* lanthanum and cerium co-doped monoclinic Hf₀.₅Zr₀.₅O₂ (P21/c) on 6.25% and 3.12% of cation sites respectively, with 1.56% of O sites vacant for charge compensation, stress-free, Zr₁₅Hf₁₄La₂CeO₆₃ SQS supercell, one configuration: PBEsol (remark: not checked against measurements) smallest pseudocubic lattice constant 5.150 Å, intermediate-length cell edge in the pseudocubic setting 5.238 Å, longest pseudocubic lattice parameter 5.296 Å
* clean Ru(0001), inhibitor layer of (diethylamino)trimethylsilane (bound by SiMe3(NEt2) → SiC7H18N* + ½ H2), A = 1.57 nm² per cell: rev-vdW-DF2//r2SCAN+rVV10 (remark: r2SCAN+rVV10 missed its lab check on layers' densities and losses) saturation coverage θ_sat (filled until no sites remain or further molecules gain over 1.0 eV less than the first) 1.9 molecules per nm²
* AlRu (Pm-3m), C interstitial (Cᵢ), most stable position, C coordination: 2 Al + 4 Ru, C precursor: CH₄, by-product: H₂: r2SCAN+rVV10 on rescaled r2SCAN geometries (remark: not checked against measurements) dissolution energy neglecting zero-point vibrations 2.42 eV, dissolution energy with r2SCAN zero-point correction 1.87 eV
* amorphous mixed oxide of indium, gallium and zinc in the atomic proportions 5:1:3, O atom (bonded to 1 In, 2 Ga and 1 Zn; 2.76 Å from the defect) at an O vacancy (charge +2; the missing O was bonded to 1 Ga and 2 Zn; nearest metals Zn at 2.4 Å, Zn at 2.5 Å, Ga at 2.7 Å, In at 2.9 Å and Ga at 3.4 Å): LAK on r2SCAN geometries (remark: such values missed their lab check; a learned potential made the glass; the sign means little, as η is near 1) ¹⁷O quadrupole coupling constant (C_Q) 3.19 MHz